- Si(110) with one chemisorbed hydrogen atom on every atop site, recoil ejection of SiH from the surface, SiH group with 3 Si–Si bonds to the solid and its Si at 1.22 Å below the outermost atom, launched as a whole with 10.53 eV along the outward normal, 1.25 nm² surface cell, T = 0 K, single trajectory: r2SCAN molecular dynamics vertical displacement of SiH at 76.14 fs 3.53 angstrom, vertical displacement of SiH at 98.74 fs 4.01 angstrom
- α-cristobalite SiO2(101) with 4.9 Si-H per nm², recoil ejection of SiH from the surface, individual trajectory after a 23.13 eV surface-normal kick toward the vacuum on SiH as a whole, linked to the slab by 3 Si–O bonds, its Si located 1.35 Å below the uppermost atom, 1.63 nm² cell at 0 K: r2SCAN molecular dynamics vertical displacement of SiH at 4.42 fs 0.53 angstrom, vertical displacement of SiH at 9.01 fs 1.02 angstrom, vertical displacement of SiH at 14.61 fs 1.51 angstrom, vertical displacement of SiH at 21.82 fs 2.01 angstrom, vertical displacement of SiH at 30.76 fs 2.51 angstrom, vertical displacement of SiH at 42.21 fs 3.03 angstrom